Calculated properties

* Sn at the (20-21)[1-210] symmetric tilt grain boundary in hcp Ru, substituting for Ru, 4.18 solute atoms per nm²: LAK + Landauer transport (remark: the same calculation in r2SCAN missed its lab check on pure metals' clean boundaries; may not be converged) specific resistance added to the clean boundary's 0.326 fΩ m², specific resistance 0.792 fΩ m², mean electron reflection probability 54.4 %, Landauer conductance per area 0.6862 ×10¹⁵ S/m²